Q: What does r2SCAN+rVV10//rev-vdW-DF2 give for HI adsorbed on Ru(0001) precovered with 1.9 (Cp) per nm² (1.59 nm² cell) (remark: the same calculation in rev-vdW-DF2 missed its lab check on clean surfaces)?
A: The adsorption energy (negative if bound) is -0.84 eV.

Task: estimate the HISS result for an extra oxygen atom in an interstitial position near the boundary between Al₂O₃ (amorphous) and MoS₂ (monolayer) (0.4 Å into the monolayer MoS2 from interface 1, bonded to 1 S at charge 0, bonded to 2 Al + 1 H at charge -2) (remark: one site in one model; shallow levels aren't counted; includes a wider rearrangement of the stack; the defect moves or rebonds away from this site).
Answer: stable charge across the gap of monolayer MoS2 0.00 e

Q: What does r2SCAN+rVV10//rev-vdW-DF2 give for the decomposition of surface-bound HCOOH to surface-bound COOH and H on Mo(110) with 2.7 coadsorbed CH₂CHCH₂ per nm² (1.12 nm² cell) (remark: the same calculation in rev-vdW-DF2 missed its lab check on clean surfaces' barriers; the barrier may be far too high, as the path may not begin at the reactant's lowest pose)?
A: The activation barrier from the adsorbed reactant is 0.36 eV.

Q: What does hybrid DFT (HSE06) give for a C–O defect pair (CN–ON) in c-BN (charge +1, spin 1/2, about C1 symmetry, nucleus: N with 4 B at 1.54 to 1.59 Å, 2.6 Å from the atom with the most spin)?
A: The net p spin on the atom (in its PAW sphere) is 0.042 electrons.

Task: estimate the hybrid DFT (HSE06) result for Mn at the Sn position (MnSn) in tetragonal rutile SnO₂ (net spin 3 μB at charge 0 and 4 μB at charge -1) (remark: such values missed their lab check).
Answer: relaxation energy (charge 0, from the geometry of charge -1) 1.09 eV, Huang Rhys factor (charge 0, from the geometry of charge -1) 20, effective phonon energy (charge 0, along the 0/-1 configuration coordinate) 50 meV, relaxation energy (charge -1, from the geometry of charge 0) 1.12 eV, Huang Rhys factor (charge -1, from the geometry of charge 0) 22 and effective phonon energy (charge -1, along the 0/-1 configuration coordinate) 47 meV

Task: estimate the HSE06 on r2SCAN geometries result for an O atom (bonded to 2 Ga and 1 Zn; 3.02 Å from the defect) at interstitial H (charge -1; as H on metal; nearest metals Zn at 1.7 Å, Ga at 1.7 Å, Ga at 2.8 Å, Ga at 3.0 Å and Ga at 3.4 Å) in amorphous Ga-Zn oxide (Ga:Zn = 2:1) (remark: such values missed their lab check; a learned potential made the glass; usually not the lowest form at this charge).
Answer: quadrupole coupling C_Q of ¹⁷O 5.14 MHz

Task: estimate the DFT (r2SCAN) result for a S–F defect pair (S_{C}–Fᵢ) in 4H-SiC [P6₃mc] (in its lowest form at each charge) (remark: not checked against measurements).
Answer: transition level above valence band (+1/0) 2.29 eV, pressure coefficient of the transition level's height above the valence band (+1/0) 2 meV/GPa and pressure coefficient of the transition level's depth below the conduction band (+1/0) 1 meV/GPa

Task: estimate the optB88-vdW//rev-vdW-DF2 result for SiH₂Cl₂ adsorbed on Si-terminated MnP-type RhSi(011) (axes b < a < c) precovered with 12.6 Si per nm² (1.58 nm² cell) (remark: the same calculation in rev-vdW-DF2 missed its lab check on clean surfaces; the search may have missed a lower arrangement of the layer).
Answer: adsorption energy (negative if bound) -0.51 eV

Q: What does LAK on r2SCAN geometries give for an H atom (neighbours Zn at 1.55 Å (which has 2 O), Zn at 1.88 Å (4 O); nearest O at 2.43 and 2.64 Å) at an O vacancy with one H 2.1 Å away (charge -1; as H on metal; the missing O was bonded to 1 Ga and 3 Zn; the metals nearest to the vacant site are Ga at 1.7 Å, Zn at 1.8 Å, Zn at 2.0 Å, Zn at 2.6 Å and Zn at 2.7 Å) in a-InGaZnO₄ obtained at a quenching rate of 270 K ps⁻¹ (remark: such values missed their lab check, which had only other elements; a learned potential made the glass; it may ionize in a larger cell; metals trap two of the electrons, and in HSE06 such forms are almost never as stable as charge +1; includes a lasting rearrangement of the glass)?
A: The quadrupole coupling C_Q of ²H is 0.095 MHz and the field-gradient asymmetry η is 0.03.

Q: What does ωB97M-V with measured sublimation enthalpies and rev-vdW-DF2's formation energy of the solid give for the reaction Cu(acac)2(g) + 3 Al(C2H5)3(g) → CuAl(s) + 2 Al(C2H5)2(acac)(g) + 5 C2H4(g) + 5/2 H2(g) (acac: acetylacetonate) (remark: this method missed its lab check)?
A: The reaction enthalpy at 298 K is -1.49 eV.

Task: estimate the RPBE-D3(0) on r2SCAN+rVV10 geometries result for one Se atom on free-standing monolayer h-BN with a vacancy cluster of one N and its three nearest neighbours (where it lands) (remark: bonds of the sheet break open).
Answer: net spin moment 0.00 μB, size of the largest atomic moment that opposes the main one (in its PAW sphere) 0.35 μB and size of the largest atomic moment (in its PAW sphere) 0.46 μB

Task: estimate the r2SCAN+rVV10//rev-vdW-DF2 result for adsorbed (CH₃)₂NNH₂ splitting into adsorbed N(CH₃)₂ and NH₂ on Rh(111) predosed with 1.9 (EtCp) per nm² (1.57 nm² cell) (remark: the same calculation in rev-vdW-DF2 missed its lab check on clean surfaces' barriers; any barrier to entering the layer is left out; the slab's lower magnetic state isn't used).
Answer: energy of the transition state relative to the gas-phase reactant -0.96 eV

Task: estimate the r2SCAN+rVV10 on rev-vdW-DF2 geometries result for an ordered monolayer of the phosphonic acid C11H23O3P (R-PO(OH)2 → RPO3H* + ½ H2, R = undec-10-enyl) on bare Ir(111) surface (4.49 molecules per nm², 2 per cell) (remark: this kind of calculation missed its lab check; such changes were mostly too negative).
Answer: change in work function on coating -2.33 eV

Q: What does rev-vdW-DF2//r2SCAN+rVV10 give for the reaction O-H* + Al(iBu)3 → O-Al(iBu)2* + isobutane (first ligand exchange) on hydroxylated α-Al₂O₃(0001), with 15.3 bridging OH per nm² (1.37 nm² cell) (remark: not checked against measurements)?
A: The adsorption energy before reaction (negative if bound) is -1.59 eV, the reaction energy (from the separated reactants to the separated products) is -2.67 eV, the reaction energy (from the separated reactants to the separated products, at the best site found) is -2.81 eV, the reaction energy (from the separated reactants to the adsorbed products, before desorption) is -3.11 eV and the desorption energy of the gaseous product is 0.44 eV.

Q: What does RPBE//rev-vdW-DF2 give for the reaction Ni(CH2CHCH2)(Cp)* → Ni(Cp)* + CH2CHCH2* on Ni/Si-terminated NiSi(010) (axes b < a < c) (remark: this method puts whole depositions too far uphill)?
A: The reaction energy (each species adsorbed separately) is -1.71 eV.

Q: What does rev-vdW-DF2 give for Al(C2H5)3 adsorbed on Al-terminated Al3Ti(110) precovered with 17.1 Al per nm² (1.4 nm² cell) (remark: this method missed its lab check on clean surfaces)?
A: The adsorption energy (negative if bound) is -0.95 eV.